Calculated properties

Compound, Space group, Method, Remark, net magnetic moment μ [μB/atom]
Ge3Sb4O12, #220, HSE06 hybrid DFT, -, 0.00
Ni7Ti9O24, #146, r2SCAN meta-GGA, the magnetic order is undecided, 0.10
In6Sb2As3P, #1, r2SCAN+rVV10, -, 0.00
CsSbS6, #31, r2SCAN+rVV10, -, 0.00
Hf2ZrB6, #191, r2SCAN meta-GGA, -, 0.00
Mn2As2O7, C2/c, r2SCAN meta-GGA, -, 0.00
HgV2TeO8, #14, r2SCAN meta-GGA, -, 0.00
BaRh2B2, #70, r2SCAN meta-GGA, -, 0.00